| Crystal | Symmetry | Functional | Remark | ZnTe–MgTe mixing energy (F-43m endmembers as reference) [meV atom⁻¹] |
|---|---|---|---|---|
| MgZn3Te4 | P-43m | PET-OMat-S+D3(BJ) (machine-learned potential) | - | 12.63 |
| Mg3ZnTe4 | P-43m | SCAN | doubtful: it includes the strain energy of another functional's geometry | 15.16 |